DFT results

compound & space group & system & method & remark & result \\
\hline
monoclinic Si$_{5}$Ge$_{3}$Sn$_{2}$ & Cm & - & MACE-MPA-0 (machine-learned potential) & - & formation energy from the elements 0.1 eV per atom \\
Sr2Au4Zn3Ga & P-4m2 & neutral Ga-on-Au antisite (site 2 of 3), 30-atom cell, from the pure elements & vdW-DF3-opt2 & doubtful: it includes the strain energy of another functional's geometry & ΔE$_{f}$ 0.4 eV \\